Calculated properties

compound & functional & minimum Rh-Rh distance [Å] \\
\hline
the Σ3 (110) twist grain boundary in fcc Rh & r²SCAN & 2.52 \\